We ran DFT-PBEsol on NbWSi2C4 in P3m1, trigonal and found that its lowest zone-center optical phonon frequency (negative if imaginary) is 79.59 1/cm.
When O substituting for N (next to 2 Nb and 4 W) in NbW2CN2 in Amm2 (10% O) is calculated with WC, the D(E) averaged from about 0.4 eV below to about 0.4 eV above EF is 0.352 states/eV per atom.
We ran r2SCAN+D3(BJ) on a neutral Al vacancy (site 2 of 2) in BaAl4O7 in C2/c (48-atom cell) and found that its total spin magnetic moment of the cell is 3 μ_B and its largest single-site spin moment (m_max) is 0.737 μ_B.
When the (100) surface of ZrSnS4 (zirconium tin sulfide) in P21, monoclinic (18.7 Å thick layer) is calculated with DFT-PBEsol, the specific surface energy is 0.55 J m-2.